Simulation summary

Compound	Space group	Functional	Result
Li₄Ge	P2₁3	HSE06	calculated smallest direct band-gap energy Eg,dir 0.83 eV; calculated Eg^SOC 0.43 eV
Cs₃WF₆	P4/mnc	r2SCAN+U	absolute difference between majority- and minority-spin VBM energies 3.90 eV; absolute difference between majority- and minority-spin CBM energies 0.23 eV
Li₂Ca₃MgSi₂N₆	C2/m	r2SCAN	mean Bader atomic volume of lithium 3.0 Å^3; mean Bader atomic volume of calcium 12.2 Å^3; mean Bader atomic volume of magnesium 5.5 Å^3; mean Bader atomic volume of silicon 3.4 Å^3; mean Bader atomic volume of nitrogen 18.7 Å^3
CuF2	C2/m	r2SCAN+U	mean Bader atomic volume of copper 9.1 Å^3; mean Bader atomic volume of fluorine 12.6 Å^3